Simulation summary

fcc Cu (perfect crystal), 0 K tension perpendicular to (-1-15), fixed in-plane lattice, zero shear, smallest oriented cell, no slip possible | RPBE (remark: not checked against measurements) | ideal tensile strength (the highest normal stress): 18.7 GPa
non-polar orthorhombic (Pbcn) HfO2 with Sr on 3.12% of the cation sites and Mo on 3.12% of the cation sites, stress-free, one quasi-random Hf30SrMoO64 cell | r2SCAN meta-GGA (remark: not checked against measurements) | shortest edge of the pseudocubic cell: 4.923 Å | middle edge of the pseudocubic cell: 5.225 Å | longest edge of the pseudocubic cell: 5.738 Å
near-interface V_N–H defect in the Al2O3/GaN(0001) stack, 1.5 Å deep in GaN, interface 1, Ga-face (0001) GaN/Al2O3 | HSE06 hybrid DFT (remark: one site in one model; its depth differs with its charge; this method missed its lab check) | isotropic Ga-69 hyperfine coupling of the atom with the most spin (charge state -1): 1932.7 MHz
bare TiO2 anatase (101) surface, surface Ti atom (bonded to 5 O, and to Cl of the adsorbate; 0.8 Å below the adsorbate-free surface's top heavy atom) beside intact adsorbed HCl, surface concentration Γ = 0.86 nm⁻² | PBEsol ΔSCF on r2SCAN+rVV10 geometries (remark: its lab check passed, but had no case like this; less sure for a transition metal in a compound) | core-level Ti 2p3/2 binding-energy shift (relative to the substrate's own line): -0.03 eV
α-cristobalite SiO2(101) with 4.9 single Si-OH groups per nm², reaction O-SiH2(NMe2)* + O3 → O-SiH(NMe2)(OOOH)* (oxidant's insertion; following O-H* + SiH2(NMe2)2 → O-SiH2(NMe2)* + HNMe2; the grafted Si is bonded to one O of the surface), 1.63 nm² surface cell | rev-vdW-DF2//r2SCAN+rVV10 (remark: not checked against measurements) | adsorption energy before reaction (negative if bound): -0.55 eV | reaction energy (from the separated reactants to the product): -3.34 eV
cobalt (space group Fm-3m), stretched along [110], otherwise unconstrained | GGA-PBEsol (remark: past the first instability in PBEsol) | volume change (at 6.2% tensile strain): 2.3 % | volume change (at 7.5% tensile strain): 2.6 % | volume change (at 8.6% tensile strain): 2.7 % | volume change (at 10% tensile strain): 2.9 % | volume change (at 12.5% tensile strain): 2.6 %
amorphous multicomponent oxide with In, Ga and Zn cations in a mole ratio of 3:1:2, O atom (bonded to 2 In and 2 Zn; 2.92 Å from the defect) at an O vacancy holding one H (charge -1; as H on metal; the missing O was bonded to 3 In; nearest metals In at 1.9 Å, In at 2.2 Å, In at 2.2 Å, Zn at 3.5 Å and Zn at 3.5 Å) | LAK on r2SCAN geometries (remark: such values missed their lab check; a learned potential made the glass; it may ionize in a larger cell; metals trap two of the electrons, and in HSE06 such forms are almost never as stable as charge +1; includes a lasting rearrangement of the glass; the sign means little, as η is near 1) | quadrupole coupling C_Q of ¹⁷O: 2.29 MHz
alpha-alumina, Si–C complex (Si(Al)–C(O)), charge +1, spin 1, about C1 symmetry, nucleus: C with 1 Si at 1.83 Å and 3 Al at 2.00 to 2.18 Å, part of the defect and with the most spin | DD-PBE0 on HSE06 geometries | isotropic ¹³C hyperfine coupling a: 32.8 MHz | axial ¹³C hyperfine coupling b (A∥ = a + 2b): -35.4 MHz | net spin on the atom (in its Voronoi cell): 1.456 electrons
the gas-phase ion-pair formation e⁻ + FeCpMe(CO)2 → FeMe(CO)2⁺ + Cp⁻ + e⁻ | PBE0-D3(BJ)//ωB97X-D3(BJ) (remark: not checked against measurements; a ground state's spin is unsure) | thermochemical threshold energy at 0 K: 8.82 eV
the aqueous cleavage of the Si-O bond of SiF2-O in the ring SiF2O(SiH2O) (a cluster model of strained SiO2) by H3PO4, 3 further explicit waters, etchant at 1 mol/L, associative path | ωB97M-V/SMD//B3LYP-D4 (remark: this method missed its lab check) | Gibbs energy barrier at 25 °C (largest rise from the reactants or any minimum reached first): 42.2 kJ/mol | log10 of the Eyring rate per bond in s⁻¹ (25 °C, 1 mol/L of etchant): 5.4
C (space group Fd-3m), Sn on C's site next to interstitial H, net spin 1 μB at charge 0 and 0 μB at charge -1 | HISS (remark: the pair isn't bound at some charges; such barriers missed their lab check, and real ones can be far lower) | Marcus capture barrier (electron capture at charge 0): 1.39 eV
titanium (space group P6_3/mmc), substitutional Os on the Ti site at the maximum of the generalized stacking fault energy (GSFE) curve for 1/3[-12-10] slip on the (10-10) plane | r2SCAN meta-GGA (remark: this method probably overstates the magnetism) | distance from Os to its nearest atom (on the site nearest the fault plane): 2.474 Å | distance from Os to its nearest atom (far from the fault): 2.567 Å
tantalum nitride Ta4N5 (space group I4/m), W(i) diffusion | RPBE on r2SCAN geometries (remark: not checked against measurements) | migration barrier (along [001]): 4.60 eV | upper bound on the migration barrier (in all three dimensions): 4.63 eV | solution energy at the highest saddle (against bulk W): 7.59 eV
reaction Ru(CH2CHCHCH2)(PhEt)* → Ru(PhEt)* + CH2CHCHCH2* on Ru(0001) precovered with 3.8 NH per nm², 1.59 nm² cell, PhEt: ethylbenzene | optB88-vdW//rev-vdW-DF2 (remark: the same calculation in rev-vdW-DF2 missed its lab check on clean surfaces' barriers; a bond is so stretched that an adsorbate may be little more than its pieces; the barrier may be far too high, as the path may not begin at the reactant's lowest pose; DFT didn't follow the whole path) | activation barrier from the adsorbed reactant: 0.75 eV
amorphous In-Ga-O with In:Ga = 1:5, O atom (bonded to 2 In and 1 Ga; 3.27 Å from the defect) at an O vacancy (charge +2; the missing O was bonded to 3 Ga; nearest metals Ga at 2.2 Å, Ga at 2.3 Å, Ga at 2.3 Å, Ga at 3.4 Å and In at 3.4 Å) | LAK on r2SCAN geometries (remark: such values missed their lab check; a learned potential made the glass; the sign means little, as η is near 1) | quadrupole coupling C_Q of ¹⁷O: 5.08 MHz
nickel monosilicide (space group Pnma), freestanding 0.67-nm-thick (010)-oriented thin film, slab of 4 atomic layers, ordered Cl adlayer (3.5 atoms/nm²) on the top surface, 300 K, transport along [100], projected onto atomic spheres | r2SCAN meta-GGA | share of the ballistic conductance (on the adsorbed Cl): 1.0 % | share of the ballistic conductance (layer 1 from the top, Ni/Si): 23.9 % | share of the ballistic conductance (layer 2 from the top, Ni/Si): 22.2 % | share of the ballistic conductance (layer 3 from the top, Ni/Si): 23.1 % | share of the ballistic conductance (layer 4 from the top, Ni/Si): 29.7 %
rhombohedral perovskite lanthanum aluminate, Ag-on-Al substitution (Ag(Al)) | r2SCAN meta-GGA (remark: the spin is unsure) | local moment on the Ag atom (charge 0, in its PAW sphere): 0.81 μB | local moment on the Ag atom (charge -1, in its PAW sphere): 0.50 μB
Hf(NH2)F3(ads) → Hf(NH)F3(ads) + H(ads) on HfN(100) with mixed Hf/N termination | RPBE//rev-vdW-DF2 (remark: the barrier may be too low, as DFT didn't follow the whole path) | activation barrier from the adsorbed reactant: 0.80 eV
gaseous GeF2Cl, name: chlorodifluorogermyl radical | binary-encounter-Bethe (BEB) theory on G0W0 levels//ωB97X-D3(BJ) (remark: this method missed its lab check) | peak total electron-impact ionization cross section: 8.22 Å²
bare θ-TaN(0001), ending in Ta, surface Ta atom (bonded to 3 N, and to O of the adsorbate; level with the adsorbate-free surface's top heavy atom; one of 6 alike) beside reacted RuO4 (split into Ru (on Ta) and 4 × O (on Ta)), surface concentration Γ = 1.12 nm⁻² | r2SCAN on r2SCAN+rVV10 geometries (remark: the surface is metastable, as it has a lower form; other products may be lower) | Bader charge of Ta (ground state): 1.23 e | Bader charge of Ta (with the core hole, counting its charge): 0.63 e | range of the initial-state Ta 4f7/2 shifts over the like atoms (highest less lowest): 0.13 eV
nickel, migration of the Ge(Ni)–v(Ni) pair, path: the lowest for long-range travel | GGA-PBEsol | migration barrier: 1.23 eV
dissociation of gaseous TaCl5(AsH3) into TaCl5 and AsH3 | CCSD(T)//ωB97X-D3(BJ) (remark: not checked against measurements) | bond dissociation energy at 0 K: 0.48 eV
protonolysis reaction SiH2Cl2(g) + CH3SH(g) → SiHCl2SCH3(g) + H2(g) | PW6B95-D3(BJ)//ωB97X-D3(BJ) | reaction enthalpy at 298 K: -55.6 kJ/mol
gallium phosphide, Mn-on-Ga substitution (Mn(Ga)), charge 0, spin 2, about C3v symmetry, nucleus: Ga with 4 P at 2.33 to 2.36 Å, 3.9 Å from the atom with the most spin, mean of 6 alike | HSE06 hybrid DFT (remark: the isotropic part lacks core polarization) | isotropic ⁶⁹Ga hyperfine coupling a: 16.7 MHz | axial ⁶⁹Ga hyperfine coupling b (A∥ = a + 2b): 0.88 MHz
bond scission of adsorbed Ni(PF3)2 that gives Ni(PF3)* and PF3* on the Al-terminated (100) surface of NiAl | rev-vdW-DF2 (remark: this method puts whole depositions too far uphill) | reaction energy (each species adsorbed separately): -1.19 eV
wurtzite AlN (space group P63mc), Cr on Al's site, charge +1, spin 1, about C3v symmetry, nucleus: Cr with 4 N at 1.86 to 1.89 Å, part of the defect and with the most spin | r2SCAN on HSE06 geometries (remark: not checked against measurements) | quadrupole coupling eQVzz/h of ⁵³Cr: -0.81 MHz
W (space group Im-3m), Zn on W's site at the 1/2⟨111⟩ 71° mixed dislocation, Burgers vector 1/2⟨111⟩, line along ⟨111⟩, glide plane (110), one defect per 8.2 Å of line | r2SCAN on PBEsol geometries (remark: this method missed its lab check) | binding energy to the dislocation (positive if they attract): 0.98 eV
amorphous multicomponent oxide with In, Ga and Zn cations in a mole ratio of 1:1:4, O atom (of those within 4 Å) whose 1s level changes most at an O vacancy holding one H (charge -1; with two electrons trapped on metals) | HSE06 ΔSCF on r2SCAN geometries (remark: not checked against measurements; a learned potential made the glass; without the cell's charged background, about 0.2 eV higher per unit of positive charge; most sites may ionize in a larger cell; some sites include a lasting rearrangement of the glass; most sites are probably less stable than at charge +1) | core-level O 1s binding-energy shift (relative to its element's mean in the defect-free film, mean over 22 sites): -0.42 eV | core-level O 1s binding-energy shift (relative to its element's mean in the defect-free film, lowest of 22 sites): -1.47 eV | core-level O 1s binding-energy shift (relative to its element's mean in the defect-free film, highest of 22 sites): 0.68 eV | core-level O 1s binding-energy shift (relative to its element's mean in the defect-free film, mean over the 3 sites where it's bonded to 1 In, 1 Ga and 2 Zn): -0.09 eV | core-level O 1s binding-energy shift (relative to its element's mean in the defect-free film, mean over the 4 sites where it's bonded to 1 In and 3 Zn): -1.04 eV
reaction Rh(hfac)(CO)2* → Rh(CO)2* + hfac* on Rh(111) precovered with 2.5 I per nm², 1.57 nm² cell, hfac: hexafluoroacetylacetonate | r2SCAN+rVV10//rev-vdW-DF2 (remark: the same calculation in rev-vdW-DF2 missed its lab check on clean surfaces' barriers; the barrier may be too high, as the path starts above the reactants' lowest state; the slab's lower magnetic state isn't used) | activation barrier from the adsorbed reactant: 1.18 eV | energy of the transition state relative to the gas-phase reactant: -2.94 eV
β-Ga2O3 (space group C2/m), interstitial Cu, charge +1 | PBEsol (partly with r2SCAN force constants) + T-matrix (remark: not checked against measurements; the defect's scattering is probably a little low; a charged defect's resonance can depend on the cell's size) | lowest resonant phonon-scattering frequency (sharp or broad, from the scattering phase shifts): 1.9 THz
amorphous multicomponent oxide with In, Ga and Zn cations in a mole ratio of 5:1:3, O atom (neighbours Zn at 1.92 Å (which has 4 O), In at 2.03 Å (5 O), In at 2.07 Å (6 O)), quenched sample #6, defects: none, rearranged to lower energy, broadening: 1 eV, energy calibration: measured ZnO peak | r2SCAN with a full core hole (remark: not checked against measurements; a learned potential made the glass) | peak cross-section of the O K-edge absorption (1st of 4 peaks): 0.90 Mb | peak cross-section of the O K-edge absorption (2nd of 4 peaks): 0.69 Mb | peak cross-section of the O K-edge absorption (3rd of 4 peaks): 0.55 Mb | peak cross-section of the O K-edge absorption (4th of 4 peaks): 0.44 Mb
wurtzite GaN (space group P63mc), Cd on Ga's site next to Sc on Ga's site, charge 0, spin 1/2, about Cs symmetry | HSE06 hybrid DFT | net spin on all the Cd atoms: 0.04 electrons | net spin on all the Ga atoms: -0.03 electrons | net spin on all the N atoms: 0.98 electrons | net spin on all the Sc atoms: 0.01 electrons